First-principles data

Task: estimate the PBE result for HfO₆Pb₂Ti [I4/m].
Answer: formation energy -2.44 eV per atom

Q: What does PBEsol give for Al₃As₅In₂ [R3m] (remark: doubtful: it includes the strain energy of another functional's geometry)?
A: The formation energy is -0.31 eV per atom.

Task: estimate the PET-OMat-S (machine-learned potential) result for a 2D sheet of HfS₄Zr [P2/m] (1 layer) (remark: doubtful: it includes the strain energy of another functional's geometry).
Answer: formation energy -1.57 eV per atom

Task: estimate the PBE+D3 result for a 2D sheet of CuO₂Sn [P4mm] (1 layer).
Answer: formation energy -0.63 eV per atom

Q: What does LDA give for O₄TiW [Cmmm] (remark: doubtful: it includes the strain energy of another functional's geometry)?
A: The formation energy is -2.81 eV per atom.

Task: estimate the PW91 result for BiCa₂ [I4/mmm] (remark: doubtful: it includes the strain energy of another functional's geometry).
Answer: formation energy -0.79 eV per atom

Q: What does PBEsol give for AlGaIn₂Sb₄ [I4̄]?
A: The formation energy is -0.09 eV per atom.

Q: What does PET-MAD-S 1.6 (machine-learned potential) give for N₂NbTa [Imm2]?
A: The formation energy is -1.37 eV per atom.

Q: What does PBE give for Cu₃Zn₂ [Immm]?
A: The formation energy is -0.08 eV per atom.

Task: estimate the r2SCAN result for BrClCu₂ [Cm] (remark: doubtful: it includes the strain energy of another functional's geometry).
Answer: formation energy -0.48 eV per atom

Q: What does LDA give for MoO₆W [Pmn2₁] (remark: doubtful: it includes the strain energy of another functional's geometry)?
A: The formation energy is -2.34 eV per atom.

Task: estimate the SCAN result for a 2D sheet of AlNbTe₄ [P2/m] (1 layer) (remark: doubtful: it includes the strain energy of another functional's geometry).
Answer: formation energy -0.31 eV per atom

Task: estimate the LAK result for As₃Nb₄P [C2] (remark: doubtful: it includes the strain energy of another functional's geometry).
Answer: formation energy -0.75 eV per atom

Task: estimate the r2SCAN result for AlN₄ScY₂ [Cm] (remark: doubtful: it includes the strain energy of another functional's geometry).
Answer: formation energy -1.64 eV per atom

Task: estimate the MACE-MPA-0 (machine-learned potential) result for Co₂FeTi [Fm3̄m].
Answer: formation energy -0.22 eV per atom

Task: estimate the SevenNet-0 (machine-learned potential) result for BaO₄SrZr [Cmcm].
Answer: formation energy -3.08 eV per atom

Q: What does PET-OMAD-S (machine-learned potential) give for Br₄ClCs₅ [I4/m]?
A: The formation energy is -1.91 eV per atom.

Task: estimate the LDA result for a sheet of Ga2SbAs [P4mm] (1 layer) (remark: doubtful: it includes the strain energy of another functional's geometry).
Answer: formation energy 0.13 eV per atom

Q: What does optB86b-vdW give for a sheet of BiSbSe3 [R3m] (1 layer) (remark: doubtful: it includes the strain energy of another functional's geometry)?
A: The formation energy is -0.26 eV per atom.

Q: What does PBEsol give for CoO₃Sn [R3̄] (remark: doubtful: it includes the strain energy of another functional's geometry)?
A: The formation energy is -1.26 eV per atom.

Task: estimate the rev-vdW-DF2 result for BiSb₃Sn₂Te₈ [Pm].
Answer: formation energy -0.20 eV per atom

Q: What does PW91 give for GeHfO₈Sn₂ [Immm]?
A: The formation energy is -1.99 eV per atom.

Q: What does PBE+rVV10L give for Al₂NiPt [Pmn2₁] (remark: doubtful: it includes the strain energy of another functional's geometry)?
A: The formation energy is -0.75 eV per atom.

Task: estimate the PBE result for Sb4SeTe5 [Cm].
Answer: formation energy -0.14 eV per atom

Q: What does PBE give for O₃SeZn₄ [Amm2]?
A: The formation energy is -1.09 eV per atom.

Q: What does PBE give for Ba₂O₉SnSrZr₂ [P3m1]?
A: The formation energy is -2.93 eV per atom.

Q: What does LDA give for CdMgO₆Sn₂ [Cm]?
A: The formation energy is -1.98 eV per atom.

Q: What does PBE give for O₄RuTi [Cmmm]?
A: The formation energy is -1.95 eV per atom.

Q: What does WC give for Al₂GaIn₃N₆ [Cm] (remark: doubtful: it includes the strain energy of another functional's geometry)?
A: The formation energy is -0.48 eV per atom.

Task: estimate the r2SCAN result for Hf₃O₈Zr [C222] (remark: doubtful: it includes the strain energy of another functional's geometry).
Answer: formation energy -3.86 eV per atom

Task: estimate the PBE+D3(BJ) result for K₄P₂Sb [Cmcm] (remark: doubtful: it includes the strain energy of another functional's geometry).
Answer: formation energy -0.37 eV per atom

Task: estimate the PET-OMat-S (machine-learned potential) result for Ag₂P₂STe₅ [C2] (remark: doubtful: it relaxed to a cell whose proportions differ from the given one's by over 8%).
Answer: formation energy 0.04 eV per atom